Simulation summary

α-cristobalite SiO₂(101) with a single-silanol density of 4.9 nm⁻², band of the antisymmetric deformation of CH3 bonded to two Al (2 modes per cell) at the reacting site after the step O-SiMe3* + Al2Me6 → O-Al2Me5* + SiMe4 (earlier: SiMe3(NMe2) binds at O-H and loses NMe2 as HNMe2), supercell cross-section 1.6 nm² | PBEsol (remark: such values missed their lab check in r2SCAN+rVV10; the product may have lower forms) | harmonic freq. (intensity-weighted avg.): 1348 cm-1
a-InGaZnO₄ terminated by OH at an areal density of 6.9 nm⁻², band of the rock of CH3 bonded to Si (the higher in wavenumber of 2 such; 2 modes per cell) at the reacting site after the step O-H* + O-SiMe2(NMe2)* → (O)2SiMe2* + HNMe2 (earlier: SiMe2(NMe2)2 binds at O-H and loses NMe2 as HNMe2), supercell cross-section 1.2 nm² | PBEsol (remark: such values missed their lab check in r2SCAN+rVV10; one small patch, and a learned potential made the glass; the product may have lower forms) | harmonic freq. (intensity-weighted avg.): 802 cm-1
bare (0001) surface of α-Al₂O₃, band of the symmetric N-C stretch of CH3 bonded to N (the lower in wavenumber of 2 such; one mode per cell) at the reacting site after the step SiMe2(NMe2)2 → SiMe2(NMe2)* + NMe2*, supercell cross-section 1.4 nm² | rev-vdW-DF2 (remark: such values missed their lab check in r2SCAN+rVV10; other bonds also changed, which the equation doesn't show; the product may have lower forms) | harmonic vibrational wavenumber ν̃: 887 cm-1
amorphous Si3N4 with 4.3 NH2 and 4.3 NH per nm², band of the wag of NH2 bonded to Si (one mode per cell) at the reacting site before the step N-H* + HfCl4 → N-HfCl3* + HCl, 1.2 nm² cell | PBEsol (remark: such values missed their lab check in r2SCAN+rVV10; one small patch, and a learned potential made the glass) | harmonic vibrational wavenumber ν̃: 665 cm-1